First-principles data

We ran DFT (r2SCAN) on a Ga atom (with a share of the trapped electrons; neighbours O at 1.93, 1.95 and 1.97 Å; nearest metal Zn at 2.60 Å; 1.29 Å from the defect) at an O vacancy (charge 0; the missing O was bonded to 2 Ga and 1 Zn; nearest metals Ga at 1.3 Å, Zn at 1.8 Å, Ga at 2.4 Å, Ga at 2.9 Å and Zn at 3.5 Å) in Ga-Zn-O in the amorphous phase (Ga:Zn at. ratio 5:1) (remark: a learned potential made the glass) and found that its sphere-projected s population difference for the same atom (defective minus defect-free) is 0.13.
When an ordered monolayer of the thiol C6H6S (R-SH → RS* + ½ H2, R = phenyl) on bare CoSi2(111), ending in a Si-Co-Si trilayer is calculated with rev-vdW-DF2 (remark: not checked against measurements; a small difference, which magnifies errors), the ΔE per added molecule (3.28 → 4.10 molecules/nm², ΔE < 0 favorable) is -1.0 eV.
When diffusion of the Pt_{W}-V_{W} complex in body-centered cubic tungsten (path: the lowest for long-range travel) is calculated with DFT (r2SCAN) (remark: the same calculation in PBEsol missed its lab check), the pressure derivative of the migration barrier, dE_m/dP is 1.1 Å³, the minimum ∂E_m/∂ε_biax over orientations, (110) plane, tensile strain positive is -85 meV/%, the strain derivative of the migration barrier for biaxial strain in the (110) plane (tensile positive), maximum over orientations is 48 meV/%, the lower limit over orientations of the slope of hopping barrier versus tensile strain, uniaxial loading along [100] is -16 meV/% and the maximum strain derivative of the migration barrier over orientations, uniaxial stress along [100] (tensile strain positive) is 1 meV/%.
We ran r2SCAN on HSE06 geometries on the silicon-aluminum pair (Si_{Ge}–Al_{Ge}) in rutile germanium dioxide (charge 0, spin 1/2, about Cs symmetry, nucleus: Al with 6 O at 1.84 to 2.01 Å, part of the defect, 2.01 Å from the atom with the most spin) and found that its ²⁷Al quadrupolar coupling constant is -4.12 MHz and its Voronoi atomic spin population ρ is -0.006 electrons.